Calculated properties

formula	space group	theory	remark	excess enthalpy over a mechanical mixture of R3̄ PbZrO₃ and R3̄ BaZrO₃ [meV/atom]
BaPbZr2O6	R3	TM	doubtful: it includes the strain energy of another functional's geometry	-8.890